First-principles data

[r2SCAN] In2CuBa (No. 63): electrons per atom (filled shells, Ba 5p) = 6.0, band centre from the Fermi level (filled shells, Ba 5p) = -14.05 eV, electrons per atom (filled shells, Cu 3d) = 9.8, band centre from the Fermi level (filled shells, Cu 3d) = -3.05 eV, electrons per atom (filled shells, In 5s) = 1.3, band centre from the Fermi level (filled shells, In 5s) = -5.33 eV
[r2SCAN] Ti2Tb2O5S2 (No. 139): electrons per atom (filled shells, S 3p) = 4.7, band centre from the valence band top (filled shells, S 3p) = -1.77 eV
[r²SCAN+rVV10] Rb5OIBr2 (No. 71): electrons per atom (filled shells, Br 4p) = 5.7, band centre from the valence band top (filled shells, Br 4p) = -3.89 eV
[r2SCAN] RhPdAl (I4mm): electrons per atom (filled shells, Rh 4d) = 8.5, band centre from the Fermi level (filled shells, Rh 4d) = -2.32 eV, electrons per atom (filled shells, Pd 4d) = 9.3, band centre from the Fermi level (filled shells, Pd 4d) = -3.31 eV, electrons per atom (filled shells, Al 3p) = 2.0, band centre from the Fermi level (filled shells, Al 3p) = -4.27 eV